Simulation summary

- TiN(111) covered by a full O layer sitting where the next N layer would be, one-third H-terminated, with the O-MoF5* formed by O-H* + MoF6 → O-MoF5* + HF, reaction MoF5* + H2 → MoHF4* + HF, 0.93 nm² cell, gas at 10 Pa: transition-state theory on r2SCAN+rVV10 (remark: not checked against measurements) log10 of the net rate per site in s⁻¹ at 150 °C, ignoring competing reactions -14.8, log10 of the net rate per site in s⁻¹ at 250 °C, ignoring competing reactions -11.5, log10 of the net rate per site in s⁻¹ at 350 °C, ignoring competing reactions -9.3, log10 of the net rate per site in s⁻¹ at 450 °C, ignoring competing reactions -7.7